DFT results

Formula; Case; Theory; Remark; Result
oxygen vacancy in amorphous In–Sn–O (In:Sn = 9:1); 20 potential electron traps sampled, Fermi level at the conduction band bottom; HISS; "a learned potential made the glass; not checked against measurements"; "percentage of sites with q = +2 as the lowest-energy charge state 95 %; percentage of sites with q = 0 as the lowest-energy charge state 5 %"
V_O defect in amorphous In-Ga-Zn oxide, In/Ga/Zn = 1/3/2; 32 potential electron traps sampled, Fermi level at the conduction band bottom; HSE06 (relaxed in HSE06); "a learned potential made the glass; not checked against measurements"; percentage of sites with q = +2 as the lowest-energy charge state 16 %
oxygen vacancy in amorphous In–Zn–O (In:Zn = 1:1); 25 potential electron traps sampled, Fermi level at the conduction band bottom; DD-PBE0; "a learned potential made the glass; not checked against measurements"; "percentage of sites with q = +2 as the lowest-energy charge state 56 %; percentage of sites with q = 0 as the lowest-energy charge state 44 %"